Calculated properties

low-cristobalite SiO₂(101) (single-silanol coverage: 4.9 nm⁻²), band of the antisymmetric deformation of CH3 bonded to Si (6 modes per cell) at the reacting site before the step O-SiMe3* + SiH2(NEt2)2 → O-SiH2(NEt2)* + SiMe3(NEt2) (earlier: SiMe3(NMe2) binds at O-H and loses NMe2 as HNMe2), 1.6 nm² supercell by r2SCAN+rVV10 (remark: not checked against measurements) -> IR intensity per cell with the field normal to the surface 8.4 km/mol
otherwise pristine 2×1-reconstructed silicon (001) surface, band of the bend of CH bonded to three Si (2 modes per cell) at the reacting site before the step Cl* + H* → HCl(g) (at the two atoms of one dimer (Si-Cl and C-H)), 2.4 nm² supercell by DFT (PBEsol) (remark: not checked against measurements) -> IR intensity per cell with the field normal to the surface 4.5 km/mol